Compound; Symmetry; System; Theory; Remark; Result; lab value
delta-MoN; P63mc; Ti substituting for Mo (site 1 of 2), 1 in 16; r2SCAN; doubtful: the cells may differ in a second way, such as a distortion that only some of them made, so their differences needn't come from the stated change; density of states N(E) averaged over approximately E_F ± 0.4 eV 0.379 states/eV per atom; -
InAlSc4N6; Cmmm, No. 65; (010) slab, 6.7 Å film; RPBE; -; theoretical minimum direct band gap 1.015 eV; -
zinc-blende BP; -; sulfur incorporated on the phosphorus sublattice (S_{P}), 1 in 27; LDA; doubtful: it includes the strain energy of another functional's geometry; substitutional energy 1.30 eV; -
2-MnP4; -; -; PBE; -; theoretical energy band gap 0.42 eV; MnP4 (monoclinic 8-layer (8L), C2/c): band gap 0.28 eV (single crystal, thermal gap, twice the resistivity activation energy, resistivity vs temperature)
Fe4LaSb12; Im-3, No. 204; -; PBEsol; -; largest single-site spin moment (m_max) 0.242 μB; -
MoAs; I41md; (110) surface, 4.7 Å film; PBE; -; density of states N(E) averaged over approximately E_F ± 0.2 eV 0.788 states/eV per atom; -
Hf3Ge2; P4/mbm, No. 127; (100) slab, 10.6 Å film; rVV10; -; density of states N(E) averaged over approximately E_F ± 0.2 eV 0.887 states/eV per atom; -
SnGe2N4; P21/m; -; PBE; doubtful: it includes the strain energy of another functional's geometry; enthalpy of mixing ΔH_mix from the P63/m end members Sn3N4 and Ge3N4 37.61 meV atom⁻¹; -
SnCu2Ag; P21/m, No. 11; -; revPBE; -; V/N 16.8 Å³/atom; -
monoclinic NbAlO4; -; (001) slab, 18.5 Å film; PBE; -; theoretical minimum direct band gap 3.274 eV; -
ordered Ge0.5Si0.5O2; P21/c, No. 14; (010) slab, 8.7 Å film; PBEsol; -; ionisation energy 8.48 eV; -
SnSiGe4N8; C2/m, No. 12; -; PBEsol; doubtful; enthalpy of formation -0.18 eV atom⁻¹; -
MoWSe2Te2; P-6m2, No. 187; phosphorus incorporated on the selenium sublattice (P_{Se}), 1 in 8; LDA; doubtful: it includes the strain energy of another functional's geometry; substitutional energy 0.97 eV; -
SnCdF6; R-3, No. 148; neutral cadmium on the tin site (Cd_{Sn}), under +1.2% of biaxial strain in the (0001) plane, 32-atom cell; revPBE; doubtful; total spin magnetic moment of the cell 1.997 μB; -
TiO2(B); -; (100) slab, 17.5 Å film; BLYP; -; ionisation energy 7.08 eV; TiO2 (anatase, I41/amd): ionisation energy 7.3 eV (valence band maximum relative to vacuum)
Cd5LiO3F5; R3m, No. 160; indium incorporated on the cadmium sublattice (In_{Cd}) (next to 1 F and 3 O), 1 in 10; LDA; doubtful: it includes the strain energy of another functional's geometry; substitutional energy -0.91 eV; -
Sn3GeO4; P21; sheet, 2 layers; PBE0@PBE; -; theoretical minimum direct band gap 3.366 eV; -
InGaSe2; R3m; sheet, 1 layer; optB88-vdW; doubtful; conduction band minimum below the vacuum level 4.52 eV; -
ordered Zr0.5Ti0.5N; C2/m, No. 12; (010) slab, 4.7 Å film; PBEsol; -; "average nearest-neighbor distance 2.101 Å; film thickness (nucleus to nucleus) 3.019 Å; minimum atomic pair distance r_min 2.022 Å"; -
hexagonal CdSe; -; (10-10) slab, 18.6 Å film; PBEsol+D3(BJ); doubtful: it includes the strain energy of another functional's geometry; E_surf 0.51 J m-2; -
NiPd2PtGe4; Pm, No. 6; arsenic incorporated on the germanium sublattice (As_{Ge}) (next to 2 Ni, 3 Pd and 1 Pt), 25% As; PBE; -; density of states N(E) averaged over approximately E_F ± 0.4 eV 0.388 states/eV per atom; -
ordered Sn0.5Si0.5O2; P-421m, No. 113; (100) slab, 6.8 Å film; PBE; -; E_surf 0.78 J m-2; -
In2AlN3; -; (100) film, about 10 Å thick (on the ordered crystal's own axes), with Sb for the outermost In; PBE; -; "average nearest-neighbor distance 1.984 Å; thickness t measured between outermost atomic centres 8.840 Å; distance from a substituted site to the nearest host atom in the film 2.087 Å"; -
Sn2Au2CuAg; Immm, No. 71; -; PET-MAD-S 1.6 (machine-learned potential); -; V/N 19.3 Å³/atom; -